Computed values

harmonic transition-state theory on RPBE//rev-vdW-DF2 predicts that loss of one Cl from adsorbed Mo((CH3)3CN)2Cl2 to give adsorbed Mo((CH3)3CN)2Cl and an adsorbed Cl atom on Mo(110) carrying 14.3 Zn per nm² (lateral cell area: 1.75 nm²) (remark: may be too fast, as any rise to the separated fragments isn't counted) has a log10 of the reaction probability per collision from the gas (300 °C) of -14.2.
HSE06+D3(BJ)//r2SCAN+rVV10 gives a 4-atom Fe cluster on α-cristobalite SiO2(101) with 4.9 single silanols per nm² (unreacted with the surface) (remark: the same calculation in r2SCAN+rVV10 missed its lab check; may include a change of the surface itself; rests on an intact structure that is metastable against reacting with the surface) an energy of the heaped or upright form less the flat-lying form of -0.25 eV.
optB88-vdW//rev-vdW-DF2 gives the reaction Ti(N(CH3)2)3(Cp)* → Ti(cyclo[CCHCHCHCH])(N(CH3)2)3* + H* on Si-terminated C54-TiSi2(111) precovered with 13.2 H per nm² (lateral cell area: 1.82 nm²) (remark: the same calculation in rev-vdW-DF2 missed its lab check on clean surfaces' barriers; the layer has a lower arrangement that the search missed; the surface itself rearranges; counts from the reactant's rearranged layer; the top may be too high, as its layer is in a higher form than the reactant's; the search may have missed a lower arrangement of the layer; may include a further rebuilding of the surface; the clean surface was searched harder than the layer; it binds differently on the clean surface) an energy of the transition state less that on the clean surface, both relative to the gas of 0.59 eV.
RPBE//rev-vdW-DF2 predicts that CH2C* → CHC* + H* on Al/Cu-terminated η2-CuAl(001) (axes b < c < a) (remark: not checked against measurements) has a reaction energy (each species adsorbed separately) of 0.63 eV.